{"compound": "amorphous SiO2 with 4.1 Si-CH3 per nm²", "system": "C atom (in C5H10O2; bonded to 4 C) of reacted tBuCOOH (turned into C6H13O2 (with CH3 from the slab, on Si)), coverage 0.69 per nm²", "method": "PBEsol ΔSCF on r2SCAN+rVV10 geometries", "remark": "its lab check passed, but had no case like this; one small patch, and a learned potential made the glass; other products may be lower", "C 1s XPS binding energy referred to the vacuum level of the surface before adsorption and calibrated to a single measured peak [eV]": 290.06}